r²SCAN gives Ta₂IrPd₆ (C2/m, monoclinic) a Ta 5d partial density of states at the Fermi level per eV per Ta atom of 0.70, an Ir 5d partial density of states at the Fermi level per eV per Ir atom of 0.53 and a Pd 4d partial density of states at the Fermi level per eV per Pd atom of 0.30.
r2SCAN+U predicts that ScPuO₅ (C2/c, monoclinic) has a largest on-site spin moment (sphere-integrated) of 1.09 Bohr magnetons and an energy of the lowest competing magnetic order relative to the lowest altermagnetic order of -1.1 meV per magnetic atom.
HSE06 gives rhombohedral boron subnitride B₁₃N₂ a computed energy band gap of 0.00 eV.
r²SCAN predicts that YbFe2P2 (I4/mmm) has a computed energy band gap of 0.00 eV.
r²SCAN gives V₃MoMn₂ (P4/mmm, tetragonal) a second-order elastic constant C11 of 268 GPa, a second-order elastic constant C12 of 43.3 GPa, a second-order elastic constant C13 of 51.4 GPa, a second-order elastic constant C33 of 297 GPa, a second-order elastic constant C44 of 89.9 GPa and a second-order elastic constant C66 of 87.8 GPa.
r²SCAN gives ScBC (Immm, orthorhombic) a 450 nm reflectance of 52 %, a 550 nm reflectance of 53 %, a 633 nm reflectance of 55 % and a 650 nm reflectance of 56 %.
r²SCAN predicts that URhGa5 (P4/mmm) has a U 6d orbital occupancy per atom of 3.2, an occupied U 6d band center relative to the Fermi level of -3.33 eV, a U 5f orbital occupancy per atom of 2.9, an occupied U 5f band center relative to the Fermi level of -0.86 eV, a Rh 4d orbital occupancy per atom of 8.3 and an occupied Rh 4d band center relative to the Fermi level of -3.14 eV.
r²SCAN gives Sc2Mg3AgAu2 (P-4m2) a plasma energy ħω_p of 4.24 eV, a root-mean-square Fermi velocity of 5.12 ×10⁵ m/s, a λ × ρ0 of 15.0 ×10⁻¹⁶ Ω m², a minimum unscreened plasma frequency of 3.96 eV, a maximum plasma energy ħω_p of 4.38 eV and a product of resistivity and electron mean free path along the most favourable axis of 14.3 ×10⁻¹⁶ Ω m².
r²SCAN predicts that La4YMg3 (P4/mmm) has a net magnetization of 0.00 Bohr magnetons per atom.
r2SCAN+rVV10 predicts that SrAg₂AuBr₈ (P2/m, monoclinic) has a net magnetization of 0.08 Bohr magnetons per atom.
r2SCAN+U gives NaAg₂NiF₆ (P2₁/c, monoclinic) a computed energy band gap of 0.00 eV.
r²SCAN gives Mg₂Zn₃Ga (Cm, monoclinic) a second-order elastic constant C46 of 12.5 GPa.